When a Ga atom (bonded to 4 O; 2.43 Å from the defect) at an O vacancy holding two H (charge +2; as one H on metal and a hydroxyl; the missing O was bonded to 2 Ga and 1 Zn; nearest metals Ga at 1.7 Å, Ga at 1.9 Å, In at 4.0 Å, Ga at 4.0 Å and Zn at 4.2 Å) in low-density non-crystalline InGaZnO4 (mass density 5.24 g/cm³) is calculated with DFT (r2SCAN) (remark: not checked against measurements; a learned potential made the glass; without the cell's charged background, about 0.2 eV higher per unit of positive charge; with the core hole its sign may differ), the initial-state contribution to the Ga 1s binding energy shift from the average over Ga atoms in the defect-free film is 0.09 eV and the initial-state Ga 1s core-level shift (CLS) from the same atom's binding energy in the pristine structure is 0.11 eV.

When a Ga atom (bonded to 4 O; 3.41 Å from the defect) at an O vacancy (charge 0; the missing O was bonded to 2 In and 1 Ga; nearest metals In at 1.8 Å, In at 2.3 Å, Ga at 2.6 Å, Ga at 3.0 Å and Ga at 3.3 Å) in amorphous InGaZnO_x (In/Ga/Zn molar ratio 3/2/1) is calculated with DFT (r2SCAN) (remark: not checked against measurements; a learned potential made the glass; it may ionize in a larger cell; with the core hole its sign may differ), the initial-state contribution to the Ga 1s binding energy shift from the average over Ga atoms in the defect-free film is 0.67 eV and the initial-state Ga 1s core-level shift (CLS) from the same atom's binding energy in the pristine structure is -0.10 eV.

When a Ga atom (bonded to 4 O; 3.37 Å from the defect) at an O vacancy holding one H (charge -1; as H on metal; the missing O was bonded to 3 Ga; nearest metals Ga at 1.5 Å, Ga at 1.6 Å, Ga at 2.1 Å, Ga at 2.7 Å and Ga at 3.4 Å) in amorphous InGaZnO_x (In/Ga/Zn molar ratio 1/4/1) is calculated with DFT (r2SCAN) (remark: not checked against measurements; a learned potential made the glass; metals trap two of the electrons, and in HSE06 such forms are almost never as stable as charge +1; without the cell's charged background, about 0.2 eV higher per unit of positive charge; with the core hole its sign may differ), the initial-state contribution to the Ga 1s binding energy shift from the average over Ga atoms in the defect-free film is 0.00 eV and the initial-state Ga 1s core-level shift (CLS) from the same atom's binding energy in the pristine structure is -0.52 eV.

When a Ga atom (with a share of the trapped electrons; neighbours O at 1.96, 1.97, 1.98 and 2.17 Å; nearest metal Ga at 2.52 Å; 1.72 Å from the defect) at an O vacancy (charge 0; the missing O was bonded to 3 Ga; nearest metals Ga at 1.3 Å, Ga at 1.7 Å, Ga at 2.4 Å, Ga at 3.3 Å and Ga at 3.7 Å) in Ga2O3 (amorphous) is calculated with DFT (r2SCAN) (remark: not checked against measurements; a learned potential made the glass; with the core hole its sign may differ), the initial-state contribution to the Ga 1s binding energy shift from the average over Ga atoms in the defect-free film is 0.07 eV and the initial-state Ga 1s core-level shift (CLS) from the same atom's binding energy in the pristine structure is 0.17 eV.

When a Ga atom (bonded to 5 O; 2.47 Å from the defect) at interstitial H (charge +1; as a hydroxyl; nearest metals Ga at 2.4 Å, In at 2.5 Å, Ga at 2.5 Å, Zn at 2.6 Å and Ga at 2.9 Å) in amorphous InGaZnO_x (In/Ga/Zn molar ratio 2/2/1) is calculated with DFT (r2SCAN) (remark: not checked against measurements; a learned potential made the glass; without the cell's charged background, about 0.2 eV higher per unit of positive charge; with the core hole its sign may differ), the initial-state contribution to the Ga 1s binding energy shift from the average over Ga atoms in the defect-free film is 0.17 eV and the initial-state Ga 1s core-level shift (CLS) from the same atom's binding energy in the pristine structure is 0.32 eV.

We ran DFT (r2SCAN) on a Ga atom (bonded to 4 O; 2.66 Å from the defect) at an O vacancy (charge 0; the missing O was bonded to 3 Ga; nearest metals Ga at 1.5 Å, Ga at 1.7 Å, Ga at 2.7 Å, Zn at 3.1 Å and Zn at 3.2 Å) in amorphous gallium-zinc oxide (1:1 Ga:Zn) (remark: not checked against measurements; a learned potential made the glass; with the core hole its sign may differ) and found that its initial-state contribution to the Ga 1s binding energy shift from the average over Ga atoms in the defect-free film is 0.00 eV and its initial-state Ga 1s core-level shift (CLS) from the same atom's binding energy in the pristine structure is -0.18 eV.

We ran DFT (r2SCAN) on a Ga atom (bonded to 5 O; 2.35 Å from the defect) at interstitial H (charge -1; as a hydroxyl; nearest metals Zn at 2.1 Å, Zn at 2.3 Å, Ga at 2.3 Å, In at 2.7 Å and In at 3.0 Å) in amorphous InGaZnO_x (In/Ga/Zn molar ratio 2/1/1) (remark: not checked against measurements; a learned potential made the glass; it may ionize in a larger cell; metals trap two of the electrons, and in HSE06 such forms are almost never as stable as charge +1; without the cell's charged background, about 0.2 eV higher per unit of positive charge; with the core hole its sign may differ) and found that its initial-state contribution to the Ga 1s binding energy shift from the average over Ga atoms in the defect-free film is -0.16 eV and its initial-state Ga 1s core-level shift (CLS) from the same atom's binding energy in the pristine structure is 0.00 eV.

We ran DFT (r2SCAN) on a Ga atom (bonded to 6 O; 3.86 Å from the defect) at interstitial H (charge -1; as H on metal; nearest metals Zn at 1.6 Å, In at 1.9 Å, Ga at 2.8 Å, In at 2.9 Å and In at 2.9 Å) in amorphous InGaZnO_x (In/Ga/Zn molar ratio 1/2/1) (remark: not checked against measurements; a learned potential made the glass; usually not the lowest form at this charge; without the cell's charged background, about 0.2 eV higher per unit of positive charge; with the core hole its sign may differ) and found that its initial-state contribution to the Ga 1s binding energy shift from the average over Ga atoms in the defect-free film is -0.59 eV and its initial-state Ga 1s core-level shift (CLS) from the same atom's binding energy in the pristine structure is -0.09 eV.

We ran DFT (r2SCAN) on a Ga atom (bonded to 4 O; to 5 O without the defect; 3.35 Å from the defect) at interstitial H (charge -1; as H on metal; nearest metals Zn at 1.7 Å, Zn at 1.7 Å, In at 3.0 Å, In at 3.2 Å and Ga at 3.3 Å) in amorphous InGaZnO_x (In/Ga/Zn molar ratio 3/1/2) (remark: not checked against measurements; a learned potential made the glass; the structure isn't a minimum in HSE06; usually not the lowest form at this charge; includes a lasting rearrangement of the glass; without the cell's charged background, about 0.2 eV higher per unit of positive charge; with the core hole its sign may differ) and found that its initial-state contribution to the Ga 1s binding energy shift from the average over Ga atoms in the defect-free film is 0.10 eV and its initial-state Ga 1s core-level shift (CLS) from the same atom's binding energy in the pristine structure is -0.21 eV.

When a Ga atom (bonded to 4 O; 3.72 Å from the defect) at interstitial H (charge -1; as a hydroxyl; nearest metals Ga at 2.4 Å, Zn at 2.6 Å, In at 2.9 Å, Zn at 3.0 Å and Zn at 3.0 Å) in amorphous InGaZnO_x (In/Ga/Zn molar ratio 1/3/2) is calculated with DFT (r2SCAN) (remark: not checked against measurements; a learned potential made the glass; metals trap two of the electrons, and in HSE06 such forms are almost never as stable as charge +1; includes a lasting rearrangement of the glass; without the cell's charged background, about 0.2 eV higher per unit of positive charge; with the core hole its sign may differ), the initial-state contribution to the Ga 1s binding energy shift from the average over Ga atoms in the defect-free film is 0.02 eV and the initial-state Ga 1s core-level shift (CLS) from the same atom's binding energy in the pristine structure is 0.11 eV.

When a Ga atom (with a share of the trapped electrons; neighbours O at 1.89, 1.94 and 1.97 Å; nearest metal Zn at 2.36 Å; 2.51 Å from the defect) at interstitial H (charge -1; as a hydroxyl; nearest metals Ga at 2.3 Å, Ga at 2.5 Å, Ga at 2.6 Å, Zn at 3.1 Å and Zn at 3.1 Å) in amorphous gallium-zinc oxide (1:2 Ga:Zn) is calculated with DFT (r2SCAN) (remark: not checked against measurements; a learned potential made the glass; metals trap two of the electrons, and in HSE06 such forms are almost never as stable as charge +1; without the cell's charged background, about 0.2 eV higher per unit of positive charge; with the core hole its sign may differ), the initial-state contribution to the Ga 1s binding energy shift from the average over Ga atoms in the defect-free film is -0.44 eV and the initial-state Ga 1s core-level shift (CLS) from the same atom's binding energy in the pristine structure is -0.70 eV.

We ran DFT (r2SCAN) on a Ga atom (with a share of the trapped electrons; neighbours O at 1.90, 1.93 and 2.14 Å; nearest metal Ga at 2.55 Å; 1.46 Å from the defect) at an O vacancy (charge 0; the missing O was bonded to 2 Ga and 1 Zn; nearest metals Ga at 1.5 Å, Ga at 1.8 Å, Ga at 3.2 Å, Zn at 3.3 Å and Zn at 3.4 Å) in amorphous InGaZnO_x (In/Ga/Zn molar ratio 1/1/2) (remark: not checked against measurements; a learned potential made the glass; includes a lasting rearrangement of the glass; with the core hole its sign may differ) and found that its initial-state contribution to the Ga 1s binding energy shift from the average over Ga atoms in the defect-free film is 0.38 eV and its initial-state Ga 1s core-level shift (CLS) from the same atom's binding energy in the pristine structure is 0.19 eV.

When a Ga atom (bonded to 5 O; 3.43 Å from the defect) at an O vacancy (charge +2; the missing O was bonded to 3 In and 1 Zn; nearest metals In at 2.4 Å, In at 2.4 Å, In at 2.5 Å, Zn at 2.5 Å and Zn at 3.2 Å) in amorphous In-Ga-Zn oxide (In:Ga:Zn = 4:1:1) is calculated with DFT (r2SCAN) (remark: not checked against measurements; a learned potential made the glass; without the cell's charged background, about 0.2 eV higher per unit of positive charge; with the core hole its sign may differ), the initial-state contribution to the Ga 1s binding energy shift from the average over Ga atoms in the defect-free film is 0.11 eV and the initial-state Ga 1s core-level shift (CLS) from the same atom's binding energy in the pristine structure is 0.13 eV.

When a Ga atom (bonded to 4 O; 3.06 Å from the defect) (the higher in shift of 2 such) at interstitial H (charge +1; as a hydroxyl; nearest metals Zn at 2.3 Å, Ga at 2.4 Å, Zn at 2.6 Å, Zn at 2.8 Å and Ga at 3.1 Å) in amorphous gallium-zinc oxide (2:1 Ga:Zn) is calculated with DFT (r2SCAN) (remark: not checked against measurements; a learned potential made the glass; without the cell's charged background, about 0.2 eV higher per unit of positive charge; with the core hole its sign may differ), the initial-state contribution to the Ga 1s binding energy shift from the average over Ga atoms in the defect-free film is 0.15 eV and the initial-state Ga 1s core-level shift (CLS) from the same atom's binding energy in the pristine structure is 0.10 eV.